Simulation summary

Task: estimate the binary-encounter-Bethe (BEB) theory on G0W0 levels//ωB97X-D3(BJ) result for gaseous As(O)H2 (name: dihydridooxoarsenic) (remark: not checked against measurements).
Answer: total electron ionization cross section at 100 eV 5.99 Å², total electron ionization cross section at 200 eV 4.74 Å², total electron ionization cross section at 500 eV 2.78 Å² and total electron ionization cross section at 1000 eV 1.68 Å²

Q: What does r²SCAN+rVV10 on r²SCAN geometries give for amorphous SiO$_2$ with one OH group to six Si, containing one interstitial Ir atom (averaged over cells with only the lowest-energy site of each counted) (remark: not checked against measurements; the glass is a bond-switching model; inside a band)?
A: The E(3+/2+) - E$_{VBM}$ is -0.42 eV.

Task: estimate the result of a mean-field microkinetic model on RPBE//rev-vdW-DF2 (worse than guessing on published processes) for thermal ALD of NiSi on Ni/Si-terminated NiSi(010) (axes b < a < c) from Ni(CH2CHCH2)2, then SiH3CH3 (doses: 10 Pa for 2 s then 100 Pa for 10 s, with 5 s purges) (remark: this model missed its lab check; growth from the precursor alone may be false; the precursor already loosens a ligand as it lands; the model has no sink for the precursor's carbon, so any that stays limits growth; saturation is unsure, as dense layers rebuild the surface; unlimited, CVD-like growth from an endless supply of gas, off the film's composition, with solid C favoured; the amount may depend on the film's assumed reach; the precursor alone deposits more if its residues can form a compound).
Answer: net areal density of Ni atoms added per cycle at 300 °C 10 atoms/nm² and net areal density of Si atoms added per cycle at 300 °C 16 atoms/nm²

Q: What does r²SCAN+rVV10 give for polar orthorhombic Hf$_{0.75}$Zr$_{0.25}$O$_2$ (space group 29) with a cation-site Ge fraction of 3.12% (fully relaxed, one Hf$_{23}$Zr$_8$GeO$_{64}$ SQS, lowest unconstrained polarization switching pathway found for 32 f.u.) (remark: not checked against measurements)?
A: The activation barrier for ferroelectric switching is 40.0 meV per formula unit.

Task: estimate the r²SCAN with half a core hole result for the O atom (of those within 4 Å) whose 1s level changes most at an O vacancy (charge +2) in amorphous In-Ga-Zn-O (In:Ga:Zn = 2:1:1) (remark: such values missed their lab check; a learned potential made the glass; some sites aren't minima in HSE06; some sites include a lasting rearrangement of the glass).
Answer: arithmetic mean of the oxygen K-edge onsets of 34 sites (defined at 0.25 Mb, 1 eV spectral broadening, energy axis calibrated with the measured ZnO peak) 531.60 eV, 34-site minimum of the O K-shell photoabsorption threshold E$_{th}$ (0.25 Mb crossing, 1 eV smearing, calibrated to the experimental ZnO peak position) 530.27 eV, highest O K-edge XAS onset energy among 34 sites (at a cross section of 0.25 Mb, broadened by 1 eV, aligned to the experimental ZnO peak) 532.92 eV, 1σ scatter of the O K-edge XAS onset over 34 sites 0.53 eV, O K-edge absorption onset averaged over the 4 sites bonded to 2 In and 1 Ga (0.25 Mb threshold, 1 eV broadening, calibrated to the measured ZnO peak) 531.67 eV and O K-edge XAS onset energy averaged over the 4 sites coordinated by 2 In, 1 Ga and 1 Zn (at a cross section of 0.25 Mb, broadened by 1 eV, aligned to the experimental ZnO peak) 531.78 eV

Q: What does r²SCAN+rVV10 with HSE06 band edges give for Pd substituting for Bi (Pd$_\text{Bi}$) in monoclinic BiSbTe$_3$ [P2/m] (ordered alloy) (remark: a charge may not be stable; a further charge may be stable; this method missed its lab check)?
A: The lowest value of q among the stable charge states is -3 e.

Q: What does r²SCAN on HSE06 geometries give for Mg substituting for Si (Mg$_\text{Si}$) in 3C-CSi [F$\bar{4}$3m] (3C polytype, charge 0, spin 1, about C3v symmetry, nucleus: C with 3 Si at 1.84 to 1.86 Å and 1 Mg at 2.14 Å, with the most spin, mean of 3 alike)?
A: The Voronoi atomic spin population ρ is 0.399 electrons.

Task: estimate the TASK on r²SCAN geometries result for crystalline GaAlAs$_2$ (P-4m2) with 3.4×10²⁰ cm⁻³ of Si impurities at 3.12% Al-site occupancy (ordered-alloy model without spin-orbit coupling, periodic arrangement of neutral dopant atoms, undoped bulk r2SCAN cell dimensions) (remark: not checked against measurements).
Answer: ε$_F$ − ε$_c$ for rigid undoped-host bands at matched electron concentration 0.369 eV and DOS(E$_F$) of the pristine host under equivalent rigid-band electron doping 2.9e+21 per eV per cm³